DFT results

| formula | space group | case | functional | remark | top zone-centre optical mode [cm-1] |
|---|---|---|---|---|---|
| lanthanum copper sulfide (LaCuS₂) | Pmma | - | HSE06 | without LO-TO splitting | 391 |
| barium calcium beryllium antimonide (BaCaBeSb₂) | Cmc2₁ | -1.6% biaxial strain in the (100) plane | PBEsol | without LO-TO splitting | 376 |
| ordered Cd₀.₂₅Zn₀.₇₅Se₀.₇₅Te₀.₂₅ | P3m1 | - | PET-MAD-S 1.6 (machine-learned potential) | without LO-TO splitting | 225 |
| Zr-Co-Ni-Zn compound ZrCoNiZn | F-43m | - | r2SCAN | without LO-TO splitting | 235 |
| Ba₃Sb₂O₈ | R-3m | +2.4% biaxial strain in the (0001) plane, other dimensions held | PET-OMat-S (machine-learned potential) | without LO-TO splitting | 739 |
| HRhS₂ | Pmn2₁ | - | r2SCAN+D3(BJ) | without LO-TO splitting | 2609 |
| Cu-Pt-Al compound CuPtAl₂ | Pmmm | - | MACE-MPA-0 (machine-learned potential) | doubtful: it relaxed to a cell whose proportions differ from the given one's by over 8%; without LO-TO splitting | 340 |
| inverse Heusler Fe2CoSi | F-43m | +0.75% biaxial strain in the (001) plane | PET-OMat-S (machine-learned potential) | without LO-TO splitting | 317 |